VTa<sub>2</sub>C<sub>3</sub> (P-3m1) | MACE-MPA-0 (machine-learned potential) | elastic constant C44 222.9 GPa | Poisson's ratio (Hill average) 0.248 | longitudinal speed of sound in a polycrystal 7.085 km/s | transverse speed of sound in a polycrystal 4.103 km/s | elastic Debye temperature 619.0 K
TiSiC2 (P63mc) | SevenNet-0 (machine-learned potential) | elastic constant C44 62.62 GPa
AlCuCoTi (P4mm) | SevenNet-0 (machine-learned potential) | elastic constant C44 71.05 GPa | Poisson's ratio (Hill average) 0.379
Hf<sub>3</sub>CN<sub>2</sub> (P6<sub>3</sub>22) | PET-OMAD-S (machine-learned potential) | elastic constant C44 120.6 GPa | Poisson's ratio (Hill average) 0.239 | longitudinal speed of sound in a polycrystal 5.546 km/s | transverse speed of sound in a polycrystal 3.246 km/s | elastic Debye temperature 472.2 K
Al<sub>2</sub>GaInP<sub>4</sub> (R3m) | PBE | elastic constant C44 37.23 GPa
Al<sub>2</sub>GaP<sub>3</sub> (P3m1) | LDA | elastic constant C44 45.36 GPa
anatase TiO2 (I41/amd) | r2SCAN | elastic constant C44 50.44 GPa | Poisson's ratio (Hill average) 0.359 | longitudinal speed of sound in a polycrystal 8.527 km/s | transverse speed of sound in a polycrystal 3.998 km/s | elastic Debye temperature 595.4 K [experimental value: TiO2 (phase not stated): longitudinal speed of sound 9.26 km/s (298 K), transverse speed of sound 5.13 km/s (298 K), Debye temperature 760 K (calorimetric, low-temperature limit); TiO2 (rutile, P42/mnm): Poisson's ratio 0.27 (isotropic average)]
InAlO3 (R3m) | MACE-MPA-0 (machine-learned potential) | elastic constant C44 102.5 GPa | Poisson's ratio (Hill average) 0.297 | longitudinal speed of sound in a polycrystal 7.185 km/s | transverse speed of sound in a polycrystal 3.859 km/s | elastic Debye temperature 572.9 K